Calculated properties

compound  case  functional  remark  result
interstitial H near the interface of HfO2/SiO2 on Si(001)  2.0 Å into the amorphous HfO2 from interface 3, the second interface of SiO2 with HfO2, bonded to 1 O at charge +1, bonded to 2 Hf at charge -1  HISS  one site in one model; its depth differs with its charge; the same calculation in HSE06 missed its lab check  trap energy ET − EV for the +1/-1 transition, referenced to the Si valence band 0.59 eV
oxygen vacancy (V_O) in the vicinity of the Al2O3/Si(001) interface  5.3 Å into the amorphous Al2O3 from interface 2, the lower (001) face of Si against Al2O3, at a site bonded to 3 Al  HSE06  one site in one model; one charge is only metastable; includes a wider rearrangement of the stack; not converged with the cell's size; a lower structure may be missing; this method missed its lab check  trap energy ET − EV for the +2/+1 transition, referenced to the Si valence band 1.31 eV; trap depth below the Si conduction band, +2/+1 transition -0.18 eV; (+2/+1) charge transition level above the a-Al2O3 VBM 4.31 eV; conduction band minimum of amorphous Al2O3 minus the (+2/+1) charge transition level 1.12 eV